Calculated properties

At the DFT (PBE) level, TiFeCo$_{2}$ (Fm-3m, cubic) (remark: doubtful: it includes the strain energy of another functional's geometry) shows an energy of mixing ΔE$_{mix}$ (reference states: TiCo and FeCo, both in space group Pm-3m) of -101.0 meV/atom.